First-principles data

At the r2SCAN level, interstitial H in amorphous InGaZnO4 (remark: a learned potential made the glass; not checked against measurements; the RPA puts such levels lower in energy) shows a standard deviation over sites of the transition level (+1/-1, counting only the hydride at -1) of 0.18 eV.